Crystal & Space group & System & Method & Remark & Result \\
\hline
SiH2I2 on the Ni-precovered (7.8 atoms nm⁻²), Ni/Si-terminated NiSi(111) surface & - & 1.16 nm² of surface per periodic cell & r2SCAN+rVV10//rev-vdW-DF2 & the same calculation in rev-vdW-DF2 missed its lab check on clean surfaces; the surface itself rearranges; an adsorbate has partly split; an adsorbed state may be short-lived; it may split as it lands & E_ads (negative if bound) -4.22 eV \\
the gas-phase protolysis RhCl(PF3)2 + (CH3)3CNH2 → Rh((CH3)3CNH)(PF3)2 + HCl & - & - & collision-limit rate theory on ωB97M-V//ωB97X-D3(BJ) & this method missed its lab check on rates; no saddle was found, and the real rate may be far lower; the pair may be trapped as a complex & decadic logarithm of an upper limit on the reaction rate constant in cm³ per molecule per second at 100 °C in the high-pressure limit -21.8; decadic logarithm of an upper limit on the reaction rate constant in cm³ per molecule per second at 200 °C in the high-pressure limit -19.6; decadic logarithm of an upper limit on the reaction rate constant in cm³ per molecule per second at 300 °C in the high-pressure limit -18.1; decadic logarithm of an upper limit on the reaction rate constant in cm³ per molecule per second at 400 °C in the high-pressure limit -17.1 \\
indium gallium oxide (amorphous, 3 In per 1 Ga) & - & O atom (bonded to 2 In and 1 Ga; to 3 In and 1 Ga without the defect; 3.36 Å from the defect) at interstitial H (charge +1; as a hydroxyl; nearest metals In at 2.7 Å, In at 2.7 Å, In at 2.8 Å, In at 2.9 Å and In at 3.0 Å) & LAK on r2SCAN geometries & such values missed their lab check; a learned potential made the glass; includes a lasting rearrangement of the glass & electric quadrupole coupling constant C_Q of the O-17 nucleus 3.40 MHz \\
dissociation of adsorbed CNH2 into CNH* and H* on Al-terminated Ni2Al3(10-11) & - & - & rev-vdW-DF2 & - & N-H separation at the saddle point for the dissociating bond 1.60 Å; transition-state imaginary-mode wavenumber with immobile slab atoms, sign dropped 1331 cm⁻¹; net atomic Bader charges summed over the adsorbate in the transition state -2.99 e; zero-point vibrational energy correction to the forward reaction barrier -0.25 eV \\
4H-silicon carbide & - & oxygen–scandium complex (O_{C}–Sc_{Si}), 4H polytype, charge +1, on the C site with 4 Si at 1.88 to 1.90 Å and the Si site with 4 C at 1.88 to 1.89 Å, atom: O with 3 Si at 1.92 to 1.93 Å and 1 Sc at 2.12 Å, part of the defect & PBEsol ΔSCF on r2SCAN geometries & such values missed their lab check & O 1s BE shift referenced to the oxygen-on-carbon defect with charge +2 -0.39 eV \\
an O vacancy with added 2 H near the interface of SiO2 on Si(001) (model 2) & - & 0.8 Å into the Si from interface 1 & HSE06 & one site in one model; a metastable level; this method missed its lab check & thermodynamic transition level ε(+2/+1) relative to the Si valence band maximum 0.29 eV; thermodynamic transition level ε(-1/-2) relative to the Si valence band maximum 1.11 eV \\
bare Ni(111) & - & etch step CF4(g) → CF3 (on 1 Ni) + F (on 3 Ni) (CF4 breaking its C-F bond), 0.83 nm² cell & transition-state theory on r2SCAN+rVV10 & not checked against measurements & common logarithm of the reaction frequency per free site in s⁻¹ at 25 °C, gas supplied at 1 Torr -21.2; common logarithm of the reaction frequency per free site in s⁻¹ at 250 °C, gas supplied at 1 Torr -10.4; common logarithm of the reaction frequency per free site in s⁻¹ at 600 °C, gas supplied at 1 Torr -4.3; log10(k/s⁻¹) from the adsorbed state at 25 °C -14.7; log10(k/s⁻¹) from the adsorbed state at 250 °C -2.7 \\
calcium fluoride & Fm-3m & argon at an interstitial site (Ar_{i}), in the lowest-energy configuration along its migration path & PBEsol & not checked against measurements & Ω_rel at q = 0 21.2 Å3 \\
a-Ni54Al36O10 & - & amorphized by a melt-quench cycle & PBEsol & its elements have begun to separate, so it may depend on the cell's size; a learned potential made the glass & typical O–O nearest-neighbor distance 2.54 Å; typical O-to-nearest-Al distance 1.79 Å; typical O-to-nearest-Ni distance 2.70 Å; typical Al–Al nearest-neighbor distance 2.73 Å; typical Al-to-nearest-Ni distance 2.36 Å; typical Ni–Ni nearest-neighbor distance 2.38 Å \\
bare CaO(100) & - & reaction Ca* + 2 Htfac(g) → Ca vacancy holding 2 H + Ca(tfac)2(g) (tfac = trifluoroacetylacetonate) at a top Ca atom (originally bonded to 5 O), 1.37 nm² cell & ωB97M-V//r2SCAN+rVV10 & r2SCAN+rVV10 missed its lab check on which materials etch & ΔE_overall per atom removed -0.77 eV \\
monoclinic zirconia & - & germanium–oxygen complex (Ge_{Zr}–O_{i}), defect charge +2, O site with CN = 3, C1 point symmetry & PBEsol at r2SCAN's lattice & - & shortest O–O bond length at the defect 1.466 Å; d(O–O), 2nd shortest at the defect 1.479 Å \\
single gas-phase pair of neutral P and Fe atoms & - & lowest-energy electronic solution found, head-on encounter, energy as ECM & scalar-relativistic CCSD(T) & not checked against measurements & distance of closest approach at 3000 eV 0.3047 Å \\
gas-phase dissociative electron attachment e⁻ + Ti(NCO)(NMe2)3 → Ti(NCO)(NMe2)2 + NMe2⁻ & - & - & PBE0-D3(BJ)//ωB97X-D3(BJ) & not checked against measurements & thermochemical onset at 0 K 2.86 eV \\
gas-phase oxidative addition NbCp(CO)3 + SiH2Cl2 → Nb(SiH2Cl)CpCl(CO)3 & - & - & PBE0-D3(BJ)//ωB97X-D3(BJ) & the same calculation in ωB97M-V missed its lab check on transition metals' reaction enthalpies & enthalpy change of the reaction at 298 K -99.6 kJ/mol \\
monoclinic (P21/c) HfO2 with Y on 6.25% of the cation sites and compensating vacancies on 1.56% of the O sites & - & clamped to the polar phase's (111) plane at +3% biaxial strain, in its own lowest orientation, one quasi-random Hf30Y2O63 cell & r2SCAN & not checked against measurements & energy above the polar Pca2_1 film -47.0 meV per formula unit \\
shorted wurtzite-Al0.67Sc0.33N (0001) capacitor with Pt(111) as the lower and W(110) as the upper electrode & - & 8 cation planes thick, ordered alloy with zigzag chains of the rarer cation, fcc Pt and bcc W strained to fit the film, abrupt single-domain model & TASK on r2SCAN+rVV10 geometries & not checked against measurements; an electrode reconstructed & change in mean electron barrier of both interfaces on polarization reversal (Pup − P_down) 0.02 eV \\
second TS of hydrolytic Si–Ge bond scission by H2O in aqueous Si(GeH3)(OH)2-GeH3 (a molecular model of SiGe) & - & 2 further explicit waters, in pure water, associative path; at this point: Si-Ge breaks & ωB97M-V/SMD//B3LYP-D4 & - & Si-Ge Wiberg bond order (bond to the leaving group) 0.16; IAO-derived charge of the silicon center 1.50 e; IAO charge q(Ge) of the leaving atom -0.38 e \\
O vacancy in the near-interface region of amorphous Al2O3 on a single MoS2 layer & - & Al2O3 (amorphous), 5.3 Å in from interface 2, site with aluminum coordination 3, μe at the valence band top of MoS2 (monolayer), energy referred to O2 molecules & HSE06+D3(BJ) & one site in one model; not checked against measurements & E_form(q = +1) 4.52 eV; E_form(q = 0) 6.65 eV \\
wurtzite GaN with 16.7% Zn and 16.7% Sn on the cation sublattice & - & zero stress, single Ga32Zn8Sn8N48 SQS, lowest-energy unconstrained switching path found, 48 f.u. reversed & PBEsol & not checked against measurements & transition-state energy for polarization switching, relative to the initial polar state 93.8 meV per formula unit \\
ScAl7N8 & Cm & Br on N's site, an ordered alloy, on the 2a site with 4 Al neighbours at a mean 1.94 Å & HSE06 & - & closest bromine–aluminum distance, charge state +2 2.40 Å; off-center displacement of Br (charge state +2) 0.11 Å; closest bromine–aluminum distance, charge state 0 2.32 Å; off-center displacement of Br (charge state 0) 0.66 Å; closest bromine–aluminum distance, charge state -1 2.28 Å; off-center displacement of Br (charge state -1) 0.73 Å \\
hydroxylated α-cristobalite SiO2(101) (single silanols, 4.9 OH/nm²) & - & surface O atom (bonded to Si, and to Sb of the adsorbate; 0.3 Å below the adsorbate-free surface's top heavy atom) beside the adsorbed product of the step O-SbCl2* + Te(SiMe3)2 → O-SbCl(Te(SiMe3))* + SiMe3Cl (earlier: SbCl3 binds at O-H and loses Cl as HCl), at a coverage of 0.61/nm² & r2SCAN on r2SCAN+rVV10 geometries & the product may have lower forms; less sure, as electrons probably drifted into a level that the hole pulls down & atoms-in-molecules (AIM) charge on O with the core vacancy present and its charge counted -0.86 e \\
Ti(0001) with a terrace I density of 3.4 per nm² & - & etch step *TiI + *I → TiI2(g) (the Ti is an adatom, and takes I from the terrace), simulation cell with a 1.19 nm² cross-section parallel to the surface & RPBE//r2SCAN+rVV10 & not checked against measurements; its electronic state is in doubt; r2SCAN+rVV10's magnetism here may be an artefact; the open-shell product is less sure; the saddle may be that of another motion & overall activation energy with desorption included, taken as the largest climb from any state to a later one 3.79 eV \\
ordered Hf0.5Zr0.5O2 & Pc & carbon–titanium complex (C_{O}–Ti_{Hf}), polar orthorhombic phase, Hf and Zr in alternate (001) planes, charge -1, spin 1/2, on the O site with 2 Hf and 1 Zr at a mean 2.11 Å, about C1 symmetry, nucleus: Zr with 6 O at 2.03 to 2.32 Å and 1 C at 2.27 Å, 2.27 Å from the atom with the most spin & PBEsol on HSE06 geometries & this charge is never the stable one & N↑ − N↓ in the atom's Voronoi cell 0.015 electrons \\
NH2OH + GeH(SiH3)3 reaction yielding Ge(ONH2)(SiH3)3 + H2 in water & - & solutes in molecular (undissociated) form, 1 M in pure water, implicit solvation only & LC-ωPBE-D3(BJ)/SMD//B3LYP-D4 & checked against only a few measurements & reaction free energy at 25 °C 26.9 kJ/mol \\